Calculated properties

Task: estimate the HSE06 on r2SCAN+rVV10 geometries result for w-GaN:Er with Er at 25% of cation sites (0 GPa, one Ga36Er12N48 quasirandom supercell, spatially uniform +P to −P switching through P6_3/mmc) (remark: 4f levels left out).
Answer: computed E_gap (at the transition state) 2.23 eV

Q: What does HSE06 on r2SCAN+rVV10 geometries give for w-GaN:In with In at 16.7% of cation sites (zero external stress, single Ga40In8N48 SQS cell, lowest-lying free (unconstrained) switching path found, 48-f.u. cell)?
A: The computed E_gap (at the transition state) is 2.54 eV.

Task: estimate the PBEsol result for wz-Al0.75Sc0.25N:Mg,Ti with 8.33% Mg and 8.33% Ti as percentages of all cation sites (no applied stress, one SQS realization with cell contents Al28Sc12Ti4Mg4N48) (remark: the same calculation in HSE06 missed its lab check).
Answer: computed E_gap (counting any defect levels) 1.95 eV

Task: estimate the HSE06 on r2SCAN+rVV10 geometries result for t-phase ZrO2 (space group P42/nmc) with 12.5 cation% Gd and 12.5 cation% Ta (no applied stress, one SQS realization with cell contents Zr24Gd4Ta4O64) (remark: not checked against measurements; 4f levels left out).
Answer: computed E_gap (counting any defect levels) 5.40 eV

Q: What does HSE06 on r2SCAN+rVV10 geometries give for polar orthorhombic (Pca21) Hf0.5Zr0.5O2 with La on 6.25% of the cation sites and compensating vacancies on 1.56% of the O sites (in-plane cell vectors of the polar phase's (111) plane scaled by -3% biaxial strain, own orientation of lowest energy, one special quasi-random Hf15Zr15La2O63 cell) (remark: not checked against measurements)?
A: The computed E_gap (counting any defect levels) is 5.26 eV.

Q: What does HSE06 on r2SCAN+rVV10 geometries give for substoichiometric polar Pca2_1 HfO2 with uncompensated oxygen vacancies occupying 3.12% of the O sublattice (unstressed, Hf32O62 simulation cell, uniform polarization switching through a tetragonal intermediate structure)?
A: The computed E_gap (at the transition state) is 2.30 eV.

Task: estimate the HSE06 on r2SCAN+rVV10 geometries result for polar orthorhombic (Pca21) ZrO2 with Mg on 9.38% of the cation sites and compensating vacancies on 4.69% of the O sites (stress-free, single Zr29Mg3O61 special quasirandom structure, collective polarization reversal through the nonpolar tetragonal intermediate) (remark: a more distorted form of the stress-free polar phase is lower).
Answer: computed E_gap (at the transition state) 5.12 eV

Q: What does LDA give for polar orthorhombic (Pca21) ZrO2 with In on 6.25% of the cation sites and compensating vacancies on 1.56% of the O sites ((001) film, +2% epitaxial strain, one Zr30In2O63 SQS supercell) (remark: not checked against measurements)?
A: The computed E_gap (counting any defect levels) is 3.37 eV.

Q: What does r2SCAN give for antipolar Hf0.5Zr0.5O2, orthorhombic, SG 61 (Pbca) (in-plane cell vectors of the polar phase's (001) plane scaled by -1% biaxial strain, own orientation of lowest energy, one special quasi-random Hf16Zr16O64 cell) (remark: not checked against measurements)?
A: The computed E_gap is 4.52 eV.

Task: estimate the HSE06 on r2SCAN+rVV10 geometries result for Al,Nb-codoped polar orthorhombic HfO2 (Pca2₁) with 3.12% Al and 3.12% Nb on the cation sites (zero stress, single Hf30AlNbO64 SQS, homogeneous polarization switching via Pbcm, O ions crossing the cation planes).
Answer: computed E_gap (at the transition state) 4.76 eV

Q: What does HSE06 on r2SCAN+rVV10 geometries give for polar orthorhombic (Pca21) HfO2 ((001) film at +2% biaxial strain, lowest unconstrained path found for polarization reversal in 32 formula units)?
A: The computed E_gap (at the transition state) is 6.24 eV.

Q: What does LDA give for tetragonal (P42/nmc) Hf0.5Zr0.5O2 with Y on 3.12% of the cation sites and Ta on 3.12% of the cation sites (stress-free, one quasi-random Hf15Zr15YTaO64 cell) (remark: not checked against measurements)?
A: The computed E_gap (counting any defect levels) is 3.88 eV.

Task: estimate the HSE06 on r2SCAN+rVV10 geometries result for layered hexagonal GaN doped with 41.7 cat% Sc, held flat (no applied stress, one SQS realization with cell contents Ga28Sc20N48) (remark: this method missed its lab check).
Answer: computed E_gap (counting any defect levels) 2.84 eV

Q: What does HSE06 on r2SCAN+rVV10 geometries give for Sr-doped monoclinic HfO2 (P21/c) with Sr on 3.12% of cation sites and charge-compensating vacancies on 1.56% of O sites (no applied stress, one SQS realization with cell contents Hf31SrO63) (remark: not checked against measurements)?
A: The computed E_gap (counting any defect levels) is 5.41 eV.

Task: estimate the HSE06 result for wz-GaN:Sr,Ti with 4.17% Sr and 4.17% Ti as percentages of all cation sites (no applied stress, one SQS realization with cell contents Ga44Sr2Ti2N48) (remark: this method missed its lab check).
Answer: computed E_gap (counting any defect levels) 2.97 eV

Q: What does DD-PBE0 on r2SCAN+rVV10 geometries give for a (110) superlattice of perovskite SrTiO3 and BaTiO3 (2 and 2 cation planes in turn, stress-free, space group Pc) (remark: not checked against measurements)?
A: The computed E_gap is 3.57 eV.

Q: What does HSE06 on r2SCAN+rVV10 geometries give for monoclinic (P21/c) ZrO2 with La on 12.5% of the cation sites and compensating vacancies on 3.12% of the O sites, with the dopants filling adjacent cation planes in turn, normal to the polar phase's a axis (stress-free, Zr28La4O62 cell) (remark: not checked against measurements)?
A: The computed E_gap (counting any defect levels) is 4.91 eV.

Q: What does DD-PBE0 on r2SCAN+rVV10 geometries give for Ruddlesden-Popper Sr3Ti2O7 with 2 La_Sr + 2 Al_Ti in a supercell of 2 formula units (lowest arrangement found, stress-free, space group Cmcm) (remark: not checked against measurements)?
A: The computed E_gap is 4.96 eV.

Task: estimate the HSE06 on r2SCAN+rVV10 geometries result for polar orthorhombic ZrO2 (No. 29) with 3.12% of the anions replaced by N and 1.56% of the O sites vacant to balance charge ((111) thin film biaxially strained by 0%, Zr32O61N2 simulation cell) (remark: not checked against measurements).
Answer: computed E_gap (counting any defect levels) 4.64 eV

Q: What does HSE06 give for wz-GaN:Ca,Ti with 4.17% Ca and 4.17% Ti as percentages of all cation sites (no applied stress, one SQS realization with cell contents Ga44Ca2Ti2N48) (remark: this method missed its lab check)?
A: The computed E_gap (counting any defect levels) is 3.24 eV.

Q: What does r2SCAN give for calcium-doped Hf0.5Zr0.5O2, antipolar orthorhombic phase (Pbca), 3.12% of cation sites doped, 1.56% of oxygen sites vacant as compensation (in-plane cell vectors of the polar phase's (001) plane scaled by -2% biaxial strain, own orientation of lowest energy, one special quasi-random Zr16Hf15CaO63 cell) (remark: not checked against measurements)?
A: The computed E_gap (counting any defect levels) is 4.40 eV.

Task: estimate the r2SCAN result for O-doped zinc-blende AlN with 12.5% anion substitution and compensating cation vacancies on 4.17% of cation sites (Al46N42O6 supercell, zero stress) (remark: the same calculation in HSE06 missed its lab check).
Answer: computed E_gap (counting any defect levels) 2.84 eV

Q: What does r2SCAN+rVV10 give for a rutile (001) TiO2/SnO2 SL (7 and 1 cation planes in turn, stress-free, space group Pmna) (remark: not checked against measurements)?
A: The computed E_gap is 2.27 eV.

Q: What does HSE06 on r2SCAN+rVV10 geometries give for wurtzite AlN, 180° domain wall, (11-20) wall plane (armchair polarity-inversion boundary at +4% biaxial strain across the c axis) (remark: not checked against measurements; small changes of the gap are unreliable)?
A: The computed E_gap (of a single domain, on the supercell's k-mesh) is 4.79 eV, the computed E_gap (with the walls, on the supercell's k-mesh) is 4.69 eV, the VBM position relative to the single-domain VBM is 0.07 eV and the CBO relative to a single domain is -0.03 eV.

Task: estimate the HSE06 on r2SCAN+rVV10 geometries result for wurtzite AlN with Mg on 8.33% of the cation sites and Si on 8.33% of the cation sites ((0001) film at +2% biaxial strain, one quasi-random Al40Mg4Si4N48 cell) (remark: this method missed its lab check).
Answer: computed E_gap (counting any defect levels) 4.61 eV

Task: estimate the LDA result for polar orthorhombic (Pca21) HfO2 with Mg on 3.12% of the cation sites and compensating vacancies on 1.56% of the O sites ((001) film, -2% epitaxial strain, one Hf31MgO63 SQS supercell) (remark: not checked against measurements).
Answer: computed E_gap (counting any defect levels) 3.73 eV

Task: estimate the DD-PBE0 on r2SCAN+rVV10 geometries result for perovskite SrTiO3 ((001) film clamped to the lattice of SrVO3, space group I4cm) (remark: not checked against measurements).
Answer: computed E_gap 3.67 eV

Task: estimate the PBEsol result for TiO2 (rutile phase, 8-f.u. supercell, 4 Ti replaced with Te) (SQS, no configurational averaging, zero stress, space group: P1) (remark: not checked against measurements; functionals give different forms of the rutile cell).
Answer: computed E_gap 2.17 eV

Q: What does HSE06 give for t-phase ZrO2 (space group P42/nmc) with 3.12 cation% Sr and 6.25 cation% Ta (no applied stress, one SQS realization with cell contents Zr29Ta2SrO64) (remark: not checked against measurements; the tetragonal cell is distorted, and is tetragonal only on average)?
A: The computed E_gap (counting any defect levels) is 5.42 eV.

Q: What does HSE06 on r2SCAN+rVV10 geometries give for monoclinic (P21/c) ZrO2 with Ba on 3.12% of the cation sites and compensating vacancies on 1.56% of the O sites (clamped to the polar phase's (001) plane at +2% biaxial strain, in its own lowest orientation, one quasi-random Zr31BaO63 cell) (remark: not checked against measurements)?
A: The computed E_gap (counting any defect levels) is 5.25 eV.

Task: estimate the HSE06 on r2SCAN+rVV10 geometries result for layered hexagonal AlN doped with 8.33 cat% La, held flat (lattice-matched in plane to wurtzite (0001), biaxially strained by +3%, one SQS supercell (Al44La4N48)) (remark: this method missed its lab check).
Answer: computed E_gap (counting any defect levels) 3.54 eV

Q: What does HSE06 on r2SCAN+rVV10 geometries give for polar orthorhombic (Pca21) ZrO2 with Sr on 6.25% of the cation sites and compensating vacancies on 3.12% of the O sites, with the dopants filling adjacent cation planes in turn, normal to the polar phase's b axis (stress-free, Zr30Sr2O62 cell) (remark: not checked against measurements)?
A: The computed E_gap (counting any defect levels) is 4.95 eV.